Simulation summary

compound, case, functional, remark, net number of unpaired spins (2.6 Å apart)
pair of neutral Ta and Hg atoms in vacuum, "unrestricted formalism, lowest electronic state obtained", scalar-relativistic PBE0, unlike r2SCAN's, 3